DFT results

Mn2Co3Al (Cmmm), +2.25% (100) biaxial strain | r²SCAN | longest distance from Al to its first shell of neighbours 2.919 Å | strain normal to the (100) plane -1.191 %
NaScS2 (P-3m1) | HSE12 | theoretical smallest direct gap 4.029 eV
KNaRb2Se2 (P4mm) | r2SCAN0 | theoretical band gap 3.15 eV
Sn4CdTe5 (I4), on the lattice of Sn4GeTe5 | PBEsol | theoretical band gap 0.00 eV